Cd2ZnTe3 (Cc); r2SCAN+rVV10; modulus of rigidity (G): 17 GPa; Young's modulus: 45 GPa
ScSb₃S₆ (R3̄); DD-r2SCANH with spin-orbit coupling; smallest vertical gap relative to the band gap Eg, both from DD-r2SCANH: 0.07 eV
PrRuO3 (Pnma); DFT (r2SCAN) (remark: 4f moments left out); magnetic moment per atom: 0.0 μB/atom
NbCu₃Te₂Se₂ (Cmm2); derived from AMSET without the carriers' screening of phonons (r2SCAN's bands fitted to HSE06's, with spin-orbit coupling), and from the phonons' Boltzmann equation (r2SCAN); figure of merit zT at 900 K and optimal hole doping, with κl scaled from its 300 K value: 1.075
AlZn₂CuTe₄ (I4̄2m), temperature: 300, mass of: Cu, mass: 107.9; Boltzmann equation in r2SCAN+rVV10, with Cu's mass set to 107.9; Tr(κph)/3 at room temperature from the phonon Boltzmann equation at the r2SCAN level, with one atomic species assigned a different mass: 9.05 W m-1 K-1; lattice thermal conductivity along the most conductive direction at room temperature (BTE, r2SCAN, atomic mass of one element changed): 9.14 W m-1 K-1; κ_lat along the lowest-conductivity axis (T = 300 K, BTE, r²SCAN, mass of one atomic species changed): 9.00 W m-1 K-1; κL,max/κL,min at room temperature (r²SCAN, BTE, mass of one element modified): 1.01; direction-averaged κL at room temperature without isotope scattering (r2SCAN phonon BTE, modified atomic mass for one element): 9.23 W m-1 K-1; r²SCAN BTE mode-averaged phonon linewidth normalized by frequency at room temperature with mass substitution on one element: 1.06 %
ZnNi₃Ce₂Si₄(112) (P4̄m2); DFT (r2SCAN); vacuum work function: 3.8 eV
GaInAg₂O₄ (P3̄m1), wavelength: 355, thickness: 2000, diameter: 80, bias: 5, gap: HSE06, bands: semilocal, hole mobility: 23; a device simulation on DFT inputs (remark: with an input set by hand); mobility μp of holes in the photodiode material: 23.0 cm2/V·s
C15 Pd₂Ca (Fd3̄m); DFT (r2SCAN); mean atomic volume: 19 A^3/atom